Within r2SCAN+rVV10, a surface O atom (bonded to 2 Zn, and to Al of the adsorbate; 0.2 Å above the adsorbate-free surface's top heavy atom) beside the adsorbed product of the step O-H* + AlMe2(OiPr) → O-AlMe(OiPr)* + CH4 on hydroxylated wz-ZnO(0001) (5.6 μ-OH nm⁻²) (θ = 0.92 nm⁻²) (remark: the slab has an unscreened polarization field; the product may have lower forms) is found to have a shortest bond length O-Zn of 1.95 Å, a longest bond length O-Zn of 2.14 Å and a bond length O-Al (to the adsorbate) of 1.74 Å.